DFT results

1. orthorhombic Pca2_1 HfO2 with Al and Gd on 3.12% and 3.12% of the cation sites and compensating V_O on 1.56% of the O sites, fully relaxed Hf30AlGdO63 supercell, one special quasi-random structure: r²SCAN+rVV10 volumetric mass density 10.181 g cm⁻³, effective polar optical phonon frequency 304 cm^-1
2. solid Sn3(Me)6S3, molecular crystal, space group P43212, 4 formula units per primitive cell: rev-vdW-DF2 mass per unit volume 2.380 g cm⁻³, lattice constant a 9.488 Å, lattice constant c 16.818 Å
3. solid Ir(C7H9O2)3 (C7H9O2 has SMILES CC(=O)C1=C([O-])CCC1), hypothetical P21/c molecular crystal with 4 formula units in the primitive cell, packing taken from the Al analog: rev-vdW-DF2 mass per unit volume 1.974 g cm⁻³, unique-axis cell parameter 15.513 Å
4. wurtzite Al0.67Sc0.33N with Zn on 18.8% of the cation sites and compensating vacancies on 6.25% of the N sites, stress-free, one quasi-random Al23Sc16Zn9N45 cell: r²SCAN+rVV10 volumetric mass density 3.702 g cm⁻³, ω_eff,⊥ of the polar phonons (⊥ c) 577 cm^-1, effective IR-active phonon frequency for E ∥ c 427 cm^-1
5. orthorhombic Pca2₁ HfO2, (001)-oriented film, 0% biaxial strain: r²SCAN+rVV10 volumetric mass density 10.560 g cm⁻³, effective polar optical phonon frequency 312 cm^-1
6. tetragonal (P42/nmc) phase of HfO2 doped with Lu on 6.25% of cation sites, with 1.56% of the O sites vacant for charge compensation, fully relaxed Hf30Lu2O63 supercell, one special quasi-random structure: r²SCAN+rVV10 volumetric mass density 10.562 g cm⁻³, effective polar optical phonon frequency 172 cm^-1
7. amorphous Hf2Si2O5N2 (a-Hf2Si2O5N2): r²SCAN+rVV10 (remark: a learned potential made the glass) mass density (ρ_m) 6.31 g cm⁻³
8. monoclinic ZrO2 (P21/c) alloyed with Ba and Nb at 3.12% and 6.25% of the metal sites, respectively, fully relaxed Zr29Nb2BaO64 supercell, one special quasi-random structure: r²SCAN+rVV10 volumetric mass density 5.886 g cm⁻³, effective polar optical phonon frequency 333 cm^-1
9. polar Pca2₁ phase of ZrO2 with 6.25 cat.% Sc and compensating vacancies on 1.56% of O sites, fully relaxed Zr30Sc2O63 supercell, one special quasi-random structure: r²SCAN+rVV10 volumetric mass density 5.871 g cm⁻³, effective polar optical phonon frequency 304 cm^-1
10. solid C12H32N4Si (SMILES CC(C)N[Si](NC(C)C)(NC(C)C)NC(C)C), molecular crystal, space group C2, 1 formula unit per primitive cell: rev-vdW-DF2 mass per unit volume 1.086 g cm⁻³, unique-axis cell parameter 5.042 Å, Γ-point frequency of the lowest optical branch 53 cm^-1
11. Zn-Zr co-doped wurtzite GaN with 16.7% Zn and 16.7% Zr on the cation sites, (0001) film, ε_xx = ε_yy = +2%, single SQS cell (Ga32Zn8Zr8N48): r²SCAN+rVV10 volumetric mass density 5.839 g cm⁻³, ω_eff,⊥ of the polar phonons (⊥ c) 493 cm^-1, effective IR-active phonon frequency for E ∥ c 392 cm^-1
12. scandium trialuminide [Pm-3m, cubic], N atoms dispersed at random in the lattice interstices, concentration of 2.9 per 100 host sites: GGA-PBEsol crystallographic density D_x 3.10 g cm⁻³, (V − V_perfect)/V_perfect at equal number of lattice sites (uncertainty ≥ 0.5 pp) 0.6 %